Calculated properties

| Compound | System | Method | Remark | Result |
|---|---|---|---|---|
| amorphous SiO2 with 4.1 F per nm² | ligand transfer F* + CCl4 → Cl* + CFCl3, which hands Cl to a top Si atom (originally bonded to 3 O and 1 F), 1.45 nm² cell | rev-vdW-DF2//r2SCAN+rVV10 | r2SCAN+rVV10 missed its lab check on barriers; a higher saddle may lie on the way; one patch of a glass that a learned potential made; the saddle covers only part of the step; the saddle may be that of another motion; the surface is metastable, as it has a lower form | intrinsic activation energy (relative to the adsorbed reactant) 2.22 eV; energy of the transition state relative to the isolated reactants 1.80 eV; reverse barrier from the adsorbed products 1.49 eV; highest overall barrier between any state and a later state, with the desorption step counted 2.22 eV |
| otherwise H-terminated Si(001)-(2×1) with rebonded SB steps | reaction Cl* + H* → HCl(g) (recombinative desorption) at the two atoms of the upper terrace's last dimer (Ge-Cl and Ge-H), 4.73 nm² cell | HSE06-D3(BJ)//r2SCAN+rVV10 | r2SCAN+rVV10 missed its lab check on barriers; no saddle was found | reaction barrier 2.15 eV |